Calculated properties

When a (100) slab of Fe-Pt-Ni compound FePt4Ni3 in I4/mmm (film 9.5 angstroms in thickness) is calculated with HSE, the E_vac − EF is 4.66 eV.
We ran HSE on Nb at the Se position (Nb(Se)) in NiSeO4 in Cmcm (substituted fraction x = 1/6) (remark: doubtful: it includes the strain energy of another functional's geometry) and found that its substitution energy is -4.81 eV.
When a neutral vanadium interstitial in tantalum niobium vanadium carbide (Ta6NbVC4) in P3m1 (48-atom supercell, referenced to the pure elements) is calculated with HSE (remark: doubtful: it includes the strain energy of another functional's geometry), the ΔEf is 3.23 eV.
When a (100) slab of strontium manganese silicide (SrMnSi) in P4/nmm (film 3.9 angstroms in thickness) is calculated with PBEsol+SOC, the density of electronic states g(E) within roughly 0.2 eV on either side of the Fermi level is 0.829 states/eV per atom, the highest spin magnetic moment among all atomic sites is 2.658 Bohr magnetons and the maximum absolute local orbital moment is 0.014 Bohr magnetons.
When Ag substituting for Na (site 1 of 2) in Na2TlSbI6 in R3 (1 in 8) is calculated with HSE, the calculated largest energy gap near the Fermi level is 2.514 eV and the calculated gap between the highest occupied and lowest unoccupied levels is 2.514 eV.
We ran GGA-PBEsol on Ga substituting for Si (5-fold site) in LaRhSi3 in I4mm (16.7% Ga) and found that its density of electronic states g(E) within roughly 0.4 eV on either side of the Fermi level is 0.326 states/eV per atom.
When a nanosheet of lead cadmium iodide (PbCdI4) in C2/m (N = 2 layers) is calculated with r2SCAN+rVV10, the calculated Eg^dir is 2.787 eV.
When a (11-20) slab of calcium lanthanum nitride (Ca2LaN2) in R-3m (film 7.4 angstroms in thickness) is calculated with GGA-PBEsol (remark: doubtful), the E_vac − EF is 2.08 eV.
When tantalum titanium carbide (Ta3TiC4) in I4/mmm is calculated with DFT-LDA, the density of electronic states g(E) within roughly 0.2 eV on either side of the Fermi level is 0.316 states/eV per atom.
We ran PBE0 on Sr4SnO6 in R-3c and found that its calculated largest energy gap near the Fermi level is 5.447 eV and its calculated gap between the highest occupied and lowest unoccupied levels is 5.447 eV.
We ran HSEsol on P at the Se position (P(Se)) in a sheet of HfPtS3Se (16.7% P doping) and found that its calculated largest energy gap near the Fermi level is 1.380 eV, its calculated gap between the highest occupied and lowest unoccupied levels is 1.380 eV, its total spin moment ms of the cell is 1 Bohr magnetons and its highest spin magnetic moment among all atomic sites is 0.329 Bohr magnetons.
We ran GGA-PBEsol on the Mn-Co-Ni compound Mn3Co5Ni2 in P4/mmm (remark: not the ground state; doubtful) and found that its density of electronic states g(E) within roughly 0.4 eV on either side of the Fermi level is 1.401 states/eV per atom and its degree of spin polarisation around EF is -5.31 %.
We ran HSE on niobium vanadium molybdenum silicide (Nb3V3Mo6Si4) in P1 and found that its density of electronic states g(E) within roughly 0.4 eV on either side of the Fermi level is 0.319 states/eV per atom and its enthalpy of mixing ΔH_mix from the R32 end members V3Mo3Si2 and Nb3Mo3Si2 is 26.33 meV/atom.
When Zn at the Au position (Zn(Au)) in AuSb2S2 in P-1 (substituted fraction x = 1/6) is calculated with HSE, the density of electronic states g(E) within roughly 0.4 eV on either side of the Fermi level is 0.190 states/eV per atom.
When the (100) surface of GaAl4PSb4 in Imm2 (8.5 Å film) is calculated with WC, the E_vac − E_VBM is 4.90 eV.
We ran r²SCAN on LaCo2SiP in I4mm and found that its density of electronic states g(E) within roughly 0.4 eV on either side of the Fermi level is 0.543 states/eV per atom, its degree of spin polarisation around EF is 9.46 % and its highest spin magnetic moment among all atomic sites is 0.848 Bohr magnetons.
When a (001) slab of potassium gold sulfide (KAuS3) in C2/c (film 10.3 angstroms in thickness) is calculated with r2SCAN+D3(BJ)-ATM, the conduction band minimum below the vacuum level is 3.05 eV.
We ran rVV10 on a neutral Se vacancy (V(Se)) (site 2 of 9) in Pt5Se9Te in P3m1 (60-atom supercell, referenced to the pure elements) and found that its ΔEf is 1.84 eV.
When Y-124 (Ba2YCu4O8) is calculated with rev-vdW-DF2, the density of electronic states g(E) within roughly 0.4 eV on either side of the Fermi level is 0.249 states/eV per atom.
We ran r²SCAN on the (001) surface of Zr2ZnC in Cmcm (9.1 Å film) and found that its surface energy per unit area is 1.71 J/m².
When a neutral As vacancy (V(As)) (site 5 of 7) in indium aluminum arsenide (In3Al4As7) in Cm (calculated in a cell of 42 atoms) is calculated with HSE (remark: doubtful), the calculated largest energy gap near the Fermi level is 0.561 eV, the total spin moment ms of the cell is 0.500 Bohr magnetons and the highest spin magnetic moment among all atomic sites is 0.076 Bohr magnetons.
When As substituting for S (site 2 of 2) in a sheet of Mo3S2Se4 (16.7% As) is calculated with HSE, the calculated largest energy gap near the Fermi level is 1.383 eV, the calculated gap between the highest occupied and lowest unoccupied levels is 0.419 eV, the total spin moment ms of the cell is 1 Bohr magnetons and the highest spin magnetic moment among all atomic sites is 0.233 Bohr magnetons.
We ran SOGGA on the (100) surface of Sc2Ni2Si in Immm (5.8 Å film) and found that its E_vac − EF is 3.96 eV.
We ran vdW-DF2 on a neutral Ca vacancy in CaYRhPd in F-43m (32-atom cell) and found that its density of electronic states g(E) within roughly 0.4 eV on either side of the Fermi level is 0.484 states/eV per atom.
When Ca3Ag6Sn4Si2 in C2/m is calculated with r²SCAN, the mean Si–neighbor distance (5 nearest neighbors) is 2.558 Å and the mean Sn–neighbor distance (5 nearest neighbors) is 2.760 Å.
When the (0001) NiGeO3 surface in R-3 (film 13.6 angstroms in thickness) is calculated with r2SCAN+rVV10, the surface energy per unit area is 1.25 J/m².
When a (001) thin film of cesium sodium zinc sulfide (CsNaZnS2) (thickness ≈ 8 Å, indices referred to the ordered cell) is calculated with HSE, the calculated Eg^dir is 3.068 eV.
We ran vdW-DF-C09 on Co at the Cr position (Co(Cr)) in A15 Cr3Si (substituted fraction x = 1/24) and found that its density of electronic states g(E) within roughly 0.4 eV on either side of the Fermi level is 0.762 states/eV per atom.
When a (110) slab of Hf-Rh-Co compound Hf3RhCo2 in P4/mmm (film 8.9 angstroms in thickness) is calculated with r²SCAN, the mean NN distance is 2.634 Å, the distance between the top and bottom atomic planes of the slab is 6.910 Å and the minimum nearest-neighbour distance is 2.507 Å.
When a (10-11) thin film of Pt-Ag compound PtAg2 (film thickness ~11 Å, {511}-oriented with respect to the parent cubic axes, Au in place of the outermost Ag) is calculated with HSE, the calculated bandgap energy is 0.00 eV.
When a nanosheet of Ca2FeO3Br in P4/nmm (N = 2 layers) is calculated with HSE06+D3(BJ) (remark: not the ground state), the E_vac − E_VBM is 5.59 eV.
We ran GGA-PBEsol on a neutral Br vacancy (V(Br)) in Fr4ClBr3 in Pm-3m (calculated in a cell of 32 atoms) (remark: doubtful: the moment doesn't fit the electron count, so bands are partly filled on this k-mesh) and found that its total spin moment ms of the cell is 0.750 Bohr magnetons and its highest spin magnetic moment among all atomic sites is 0.018 Bohr magnetons.